Computed values

Q: What does r²SCAN+rVV10 give for the reaction C6H6N* + H2O → aniline + OH* at a full inhibitor layer of aniline (bound by aniline → C6H6N* + ½ H2; 1.9 per nm²) on clean Ru(0001) surface (1.57 nm² cell)?
A: The ZPE contribution to the energy of the transition state measured from the separated reactants is -0.01 eV.

Q: What does r²SCAN+rVV10 give for the reaction Si-H + HF → Si-F + H2 of one molecule with one Si-H bond in Si36N22C28H54 model of a-SiCN:H at 39 at% H (at one 1.5 Å bond picked for a low transition state, with the attacked Si bonded to 1 H, 2 N and 1 C, and the leaving H to 1 Si) (remark: the glass is a bond-switching model; the highest of 2 saddles)?
A: The zero-point energy correction to the transition-state energy relative to the free gas and the empty glass is -0.07 eV.

Task: estimate the r²SCAN+rVV10 result for the reaction Ru(EtCp)* + H2 → RuH* + EtCpH on AlN(0001), with NH2 on three in four of the top Al atoms and NH3 on the rest, carrying the product of N-H* + Ru(EtCp)2 → N-Ru(EtCp)* + EtCpH (1.00 nm² cell) (remark: the polar slab has an unscreened field; the precursor's own reaction is doubtful; the reference surface relaxed to a lower form).
Answer: ZPE contribution to the energy of the transition state measured from the separated reactants 0.15 eV

Q: What does r²SCAN+rVV10 give for the etch step (*N)2SiF2 + HF(g) + MeOH(g) → (*N)SiF3 + *NH + CH3OH(g) (HF breaking the Si-N back bond, with MeOH as the proton's relay; once the site has reacted with 1 HF; the site also has a dative bond to *NH2) on β-Si3N4(0001) with a mixed termination of 6.0 NH2 nm⁻² and 6.0 NH nm⁻² (1.50 nm² cell)?
A: The zero-point correction to the barrier measured from the separated reactants is 0.15 eV and the zero-point energy correction to the reaction energy from separated reactants to separated products is 0.15 eV.

Q: What does r²SCAN+rVV10 give for the reaction Si-O + H2O → Si-OH + H-O of one molecule with one Si-O bond in densified amorphous SiO2 (at one 1.63 Å bond picked as typical, with the attacked Si bonded to 4 O, and the leaving O to 2 Si at an angle of 131° to the bond) (remark: the glass is a bond-switching model; the attacked bond doesn't fully break)?
A: The zero-point energy correction to the transition-state energy relative to the free gas and the empty glass is 0.01 eV and the zero-point vibrational energy correction to the reaction energy (isolated molecule and bare glass as reactants) is 0.13 eV.

Task: estimate the r²SCAN+rVV10 result for the reaction Si-O + H2 → Si-H + H-O of one molecule with one Si-O bond in amorphous Si2N2O network (at one 1.6 Å bond picked as typical, with the attacked Si bonded to 3 O and 1 N, and the leaving O to 2 Si at an angle of 145° to the bond) (remark: a learned potential made the glass; other bonds change too; the attacked bond doesn't fully break).
Answer: zero-point energy correction to the transition-state energy relative to the free gas and the empty glass 0.16 eV

Q: What does r²SCAN+rVV10 give for the reaction P-O + NH3 → P-NH2 + H-O of one molecule with one P-O bond in BPSG with an atomic ratio B:P:Si = 3:2:14 (modeled as Si28B6P4O75) (at one 1.56 Å bond picked as typical, with the attacked P bonded to 4 O, and the leaving O to 1 P and 1 Si at an angle of 151° to the bond) (remark: the glass is a bond-switching model; the highest of 2 saddles; the H passes by way of another atom; a higher saddle may lie on the way)?
A: The zero-point energy correction to the transition-state energy relative to the free gas and the empty glass is 0.00 eV.

Q: What does r²SCAN+rVV10 give for the reaction Si-C + NH3 → Si-NH2 + H-C of one molecule with one Si-C bond in amorphous SiBCN with 8% H (modelled as Si28B24N54C8H10) (at one 1.88 Å bond picked as typical, with the attacked Si bonded to 3 N and 1 C, and the leaving C to 1 B and 3 Si at angles of 77°, 99° and 115° to the bond) (remark: the glass is a bond-switching model; other bonds change too; this glass's gap and easiest reactions may be those of defects; the highest of 2 saddles; the H passes by way of another atom; a higher saddle may lie on the way; the search may have missed a lower form; counted from a lower form of the glass)?
A: The zero-point energy correction to the transition-state energy relative to the free gas and the empty glass is 0.01 eV.

Q: What does r²SCAN+rVV10 give for the reaction Si-O + H2O → Si-OH + H-O of one molecule with one Si-O bond in amorphous Al2SiO5 (at one 1.6 Å bond picked as typical, with the attacked Si bonded to 4 O, and the leaving O to 2 Si at an angle of 137° to the bond) (remark: a learned potential made the glass; other bonds change too; rough, as the saddle's unstable mode wasn't resolved; the attacked bond doesn't fully break; a higher saddle may lie on the way)?
A: The zero-point energy correction to the transition-state energy relative to the free gas and the empty glass is 0.12 eV.

Q: What does r²SCAN+rVV10 give for the reaction PH3(g) → PH2* + H* (dissociative adsorption) at the two atoms of one dimer (bare Si and bare Si) on clean Si(001)-2×1, with one Ga atom just under the site (2.36 nm² cell)?
A: The difference in zero-point energy between the transition state and the separated reactants is 0.00 eV and the ZPE(product) − ZPE(separated reactants) is 0.06 eV.

Task: estimate the r²SCAN+rVV10 result for the reaction Si-O + HBr → Si-Br + H-O of one molecule with one Si-O bond in OSG network (SiCOH) of composition Si27C18O45H54 with 1.5 silicon atoms per CH3 group (at one 1.65 Å bond picked for a low transition state, with the attacked Si bonded to 3 O and 1 C, and the leaving O to 2 Si at an angle of 127° to the bond) (remark: the glass is a bond-switching model; rough, as the saddle's unstable mode wasn't resolved).
Answer: zero-point energy correction to the transition-state energy relative to the free gas and the empty glass 0.12 eV

Task: estimate the r²SCAN+rVV10 result for the reaction Al-O + NH3 → Al-NH2 + H-O of one molecule with one Al-O bond in amorphous HfAl2O5 network (at one 1.82 Å bond picked as typical, with the attacked Al bonded to 5 O, and the leaving O to 3 Al at angles of 98° and 132° to the bond) (remark: a learned potential made the glass; other bonds change too; the attacked bond doesn't fully break).
Answer: zero-point energy correction to the transition-state energy relative to the free gas and the empty glass 0.06 eV and zero-point vibrational energy correction to the reaction energy (isolated molecule and bare glass as reactants) 0.16 eV

Q: What does r²SCAN+rVV10 give for the reaction Si-O + HCl → Si-Cl + H-O of one molecule with one Si-O bond in methylated silica glass (SiCOH) with equal numbers of methyl groups and Si atoms (simulation cell Si22C22O33H66) (at one 1.63 Å bond picked as typical, with the attacked Si bonded to 3 O and 1 C, and the leaving O to 2 Si at an angle of 145° to the bond) (remark: the glass is a bond-switching model; rough, as the saddle's unstable mode wasn't resolved)?
A: The zero-point energy correction to the transition-state energy relative to the free gas and the empty glass is 0.11 eV.

Q: What does r²SCAN+rVV10 give for the reaction Si-OH + H2O → Si-OH + H2O of one molecule with one Si-OH bond in amorphous SiO2 network averaging 1/6 OH group per Si atom (model stoichiometry Si36O75H6) (at one 1.62 Å bond picked for a low transition state, with the attacked Si bonded to 4 O, and the leaving O to 1 H and 1 Si at an angle of 114° to the bond) (remark: the glass is a bond-switching model; the highest of 2 saddles)?
A: The zero-point energy correction to the transition-state energy relative to the free gas and the empty glass is 0.02 eV.

Q: What does r²SCAN+rVV10 give for the reaction Ta-O + H2 → Ta-H + H-O of one molecule with one Ta-O bond in amorphous Ta2O5 network (at one 1.98 Å bond picked for a low transition state and for a low product, with the attacked Ta bonded to 5 O, and the leaving O to 2 Ta at an angle of 105° to the bond) (remark: a learned potential made the glass; other bonds change too; reducing the cations instead may be far more favourable; the attacked bond doesn't fully break)?
A: The zero-point energy correction to the transition-state energy relative to the free gas and the empty glass is 0.09 eV and the zero-point vibrational energy correction to the reaction energy (isolated molecule and bare glass as reactants) is 0.24 eV.

Q: What does r²SCAN+rVV10 give for the reaction Si-C + H2 → Si-H + H-C of one molecule with one Si-C bond in hydrogenated amorphous silicon carbide (SiC:H) with 42% H (modelled as Si40C44H60) (at one 1.89 Å bond picked as typical, with the attacked Si bonded to 4 C, and the leaving C to 2 H and 2 Si at angles of 105°, 107° and 115° to the bond) (remark: the glass is a bond-switching model; the highest of 2 saddles)?
A: The zero-point energy correction to the transition-state energy relative to the free gas and the empty glass is 0.06 eV.